When C15 LaRh₂ is calculated with isotropic Eliashberg theory in r²SCAN, the r2SCAN-based critical temperature within the isotropic Migdal–Eliashberg formalism is 0.0 K.
We ran isotropic Eliashberg theory in r²SCAN on Y₂RhIr in Fm-3m and found that its r2SCAN-based critical temperature within the isotropic Migdal–Eliashberg formalism is 0.0 K.
When Zr₄Ni₄Pb₃Bi in P-43m is calculated with isotropic Eliashberg theory in r²SCAN, the r2SCAN-based critical temperature within the isotropic Migdal–Eliashberg formalism is 0.0 K.
We ran isotropic Eliashberg theory in r²SCAN on LaRhH3 in Pm-3m and found that its r2SCAN-based critical temperature within the isotropic Migdal–Eliashberg formalism is 2.9 K.
When KNb₄O₆ in P4/mmm is calculated with isotropic Eliashberg theory in r²SCAN, the r2SCAN-based critical temperature within the isotropic Migdal–Eliashberg formalism is 4.0 K.
We ran isotropic Eliashberg theory in r²SCAN on SrAg₂Si₂ in I4/mmm and found that its r2SCAN-based critical temperature within the isotropic Migdal–Eliashberg formalism is 0.0 K.
In experiments on TiRu (Pm-3m), the superconducting temperature is 1.07 K (B2). When CsCl-type TiRu is calculated with isotropic Eliashberg theory in r²SCAN, the r2SCAN-based critical temperature within the isotropic Migdal–Eliashberg formalism is 0.0 K.
We ran isotropic Eliashberg theory in r²SCAN on ordered Ba₀.₅Sr₀.₂₅Ca₀.₂₅ in Fm-3m and found that its r2SCAN-based critical temperature within the isotropic Migdal–Eliashberg formalism is 0.0 K.
When Ba₃Au₂ in P4/mbm is calculated with isotropic Eliashberg theory in r²SCAN, the r2SCAN-based critical temperature within the isotropic Migdal–Eliashberg formalism is 0.0 K.
We ran isotropic Eliashberg theory in r²SCAN on ZrSiS (zirconium silicon sulfide) in P4/nmm and found that its r2SCAN-based critical temperature within the isotropic Migdal–Eliashberg formalism is 0.0 K.
We ran isotropic Eliashberg theory in r²SCAN on Na2PdH3 in Immm and found that its r2SCAN-based critical temperature within the isotropic Migdal–Eliashberg formalism is 2.7 K.
When antiperovskite Ti₃InC in Pm-3m is calculated with isotropic Eliashberg theory in r²SCAN, the r2SCAN-based critical temperature within the isotropic Migdal–Eliashberg formalism is 0.0 K.
We ran isotropic Eliashberg theory in r²SCAN on Pt6ZnGa in Fm-3m and found that its r2SCAN-based critical temperature within the isotropic Migdal–Eliashberg formalism is 2.3 K.
When NaCa₄Be₅Si₅ in P-6m2 is calculated with isotropic Eliashberg theory in r²SCAN, the r2SCAN-based critical temperature within the isotropic Migdal–Eliashberg formalism is 0.2 K.
When Tc2AlSi2 in I4/mmm is calculated with isotropic Eliashberg theory in r²SCAN, the r2SCAN-based critical temperature within the isotropic Migdal–Eliashberg formalism is 6.8 K.
When ReZn in P-6m2 is calculated with isotropic Eliashberg theory in r²SCAN, the r2SCAN-based critical temperature within the isotropic Migdal–Eliashberg formalism is 5.7 K.